Ba₄CoRe₂O₁₂ (R-3m, No. 166), V_O[0] center, O-rich chemical potentials | r2SCAN | defect formation energy 3.80 eV
MgCd2ZnTe4 (I-4) | a search for surface states (r2SCAN) (remark: may differ on a face or cut of like energy) | semilocal-DFT surface bandgap 1.70 eV
Ti5Al2C2N (R-3m), (01-12) surface | r2SCAN | electron work function 3.97 eV
C15 dysprosium dialuminide | r2SCAN | bulk elastic modulus 87 GPa
MnCo5Al2 (I4/mmm) | r2SCAN | formation energy per atom -0.29 eV per atom
ordered Zr₀.₇₅Ti₀.₂₅O₂ (I-42m, No. 121), Al_Zr center | the study of a defect (r2SCAN, against HSE06's band edges, with one trapped carrier's self-interaction removed) | E_f(defect) at EF = (EV + EC)/2 for the most favorable chemical potentials 0.31 eV
strontium orthoplumbate (Pbam, No. 55) | HSE06 | HSE06 minimum same-k energy spacing from the lowest conduction band to the next near the conduction band minimum (up to 5 eV) 1.14 eV
Ni3PtSi4 (P21/m), (012) surface, no spin | r2SCAN | surface formation energy 1.56 J/m2
Pb₁₅RuTe₂₄ (P1, No. 1) | r2SCAN+rVV10 | mass per unit volume 7.82 g/cm3 | formation energy with respect to competing phases 117 meV per atom | cohesive energy per atom 3.11 eV per atom
InPaO₄ (I4₁/amd, No. 141) | HSE06 | theoretical bandgap energy 3.94 eV
KGeP (P6₃mc, No. 186) | the study of doping limits (r2SCAN+rVV10, against HSE06's band edges) | depth of the n-type pinning level below the bottom of the conduction band 0.33 eV | p-type doping limit above the VBM -0.59 eV | larger of the n-type and p-type doping limits 0.33 eV
SmNi₄Si (Cmmm, No. 65) | r2SCAN | average volume per atom 13.6 Å^3/atom
Ag₂HgSnSe₄ (I-4, No. 82) | r2SCAN+rVV10 | mass per unit volume 6.37 g/cm3 | formation energy with respect to competing phases 11 meV per atom | cohesive energy per atom 2.94 eV per atom | total density of states (TDOS) at EF 0.00 per eV per atom; vs measured: Ag2HgSnSe4 (orthorhombic, Pmn21): density 6.523 g/cm³ (calculated from X-ray cell)
TaNb2B4 (Immm), interstitial Co | PBEsol | Eb of one added Co atom -5.70 eV | volume occupied by a single inserted Co atom 18.7 Å³ | change in total magnetic moment of the cell on adding one Co atom 0.00 Bohr magnetons
CaPb₁₅Te₁₆ (Im-3m, No. 229) | HSEsol | mass per unit volume 8.08 g/cm3 | formation energy with respect to competing phases 5 meV per atom
ordered Ba₀.₂Sr₀.₈O (C2/m, No. 12) | r2SCAN | ε_elec from r2SCAN 3.61
Sc4ZrN5 (Immm), interstitial P | r2SCAN (remark: with one N atom pushed out of its site) | Eb of one added P atom -6.32 eV | volume occupied by a single inserted P atom 22.4 Å³
SrYAgSe₃ (Cmcm, No. 63), elements: metals | r2SCAN | minimum swap energy ΔE_swap over pairs of unlike atoms 1.16 eV
Gd₇ScV₈F₄₈ (Fm-3m, No. 225) | r2SCAN+U (remark: the magnetic order is undecided) | magnetic moment 0.52 Bohr magnetons per atom
UMg₃Ir₄ (P4/mmm, No. 123) | r2SCAN | average volume per atom 16.1 Å^3/atom
CaFe2O4-type calcium gallate | an estimate of Ce³⁺'s light (r2SCAN+U ΔSCF and a learned potential's force constants, scaled to measurement) | est. Ce(III) 5d-to-4f transition energy in emission 2.48 eV
Sc₆IrTe₂ (P-62m, No. 189) | r2SCAN | {0001} Wulff area fraction 3.3 %
TiNbIr₂ (P4/mmm, No. 123) | r2SCAN (remark: the magnetic order is undecided) | site magnetic moment (max.) 0.24 Bohr magnetons | μ_0M_s 0.00 T | Fermi-level spin polarization magnitude 0.00 % | energy of the lowest non-ferromagnetic order relative to the ferromagnetic state -2 meV per magnetic atom
hcp titanium (10-11) | r2SCAN (remark: on (10−11), with the saddle 0.87 eV below the gas) | energy barrier for dissociating gaseous H₂O on the surface (r²SCAN) 0.00 eV